Calculated properties

Task: estimate the revPBE result for indium incorporated on the platinum sublattice (InPt) in C15 CaPt₂ (1-in-16 replacement).
Answer: density of states N(E) averaged over approximately EF ± 0.4 eV 0.542 states/eV per atom

Q: What does MACE-MPA-0 (machine-learned potential) give for the (110) surface of FePd3 (space group Pmmm) (4.5 Å film)?
A: The surface energy γ is 1.38 J m-2.

Task: estimate the PBEsol result for hafnium incorporated on the scandium sublattice (HfSc) in CsCl-type ScRu (1-in-16 replacement) (remark: doubtful).
Answer: substitution energy E_sub -0.82 eV

Q: What does PBE give for the (010) surface of FeB-type HfSi (space group Pnma) (5.7 Å film)?
A: The surface energy γ is 1.80 J m-2.